Calculated properties

GaAl2N3 in Imm2
functional: SCAN+rVV10
mean atomic volume: 11 Å3/atom

GaAl3N3As in P3m1, -1.6% (0001) biaxial strain
functional: PBEsol
mean atomic volume: 13 Å3/atom